Simulation summary

Crystal; Functional; Remark; Result
a-Nb2Sr2O7 deposited on 4H-SiC; dielectric-dependent PBE0; a learned potential made the glass; calculated insulator gap 5.905 eV
Pca21 Bi2MoO6(110) on Pm-3m CsPbCl3(100); r2SCAN+rVV10; -; "work of separation 0.43 J/m²; shortest distance across 2.48 Å; interface dipole 0.62 eV"